Formula & Space group & Case & Functional & Remark & Result \\
\hline
cubic IrNbBa₂O₆ & Fm3̄m & point defect Bi_{Ba}, 1-in-8 replacement & HSE06 hybrid DFT & - & calculated largest gap near E$_{F}$ 2.427 eV; calculated E$_{LUMO}$ − E$_{HOMO}$ 0.000 eV; largest on-site spin moment 0.219 μ_B \\
LaPtRhGe$_{2}$ & P4/nmm, tetragonal & - & GGA-PBEsol & - & ΔH$_{f}$ -1.0 eV/atom \\
full-Heusler FeCo$_{2}$Ge & - & gallium replacing germanium, 1 of 8 replaced & r2SCAN+rVV10 & - & N(E) within ~0.4 eV of E$_{F}$ 0.205 states/eV per atom; spin polarization around the Fermi energy 48.74 %; net spin magnetization integrated over the cell 47 μ_B; largest on-site spin moment 3.115 μ_B \\
Y$_{2}$MnPt$_{3}$Si$_{4}$ & P$\bar{4}$m2, tetragonal & magnesium replacing manganese, 1 of 4 replaced & r2SCAN meta-GGA & - & N(E) within ~0.4 eV of E$_{F}$ 0.352 states/eV per atom; spin polarization around the Fermi energy 2.37 %; net spin magnetization integrated over the cell 10.62 μ_B; largest on-site spin moment 3.694 μ_B \\
InAl2BP4 & Pm & Si substituting for P (site 4 of 4), 1 in 16 & HSE06 hybrid DFT & doubtful: it includes the strain energy of another functional's geometry & substitution energy E$_{sub}$ 1.3 eV \\
In$_{8}$Al & - & (100) slab, thickness ~10 Å, Ga replacing the outermost In atoms & GGA-PBEsol & - & N(E) within ~0.2 eV of E$_{F}$ 0.465 states/eV per atom \\
Sr$_{4}$PdZn$_{3}$ & Pmm2, orthorhombic & neutral zinc vacancy (site 3 of 3), supercell of 32 atoms & HSE06 hybrid DFT & - & N(E) within ~0.4 eV of E$_{F}$ 0.593 states/eV per atom \\
NaAuO2 & P21/m & neutral Au interstitial, 32-atom cell & GGA-PBEsol & - & maximum host-atom displacement 1.193 Å \\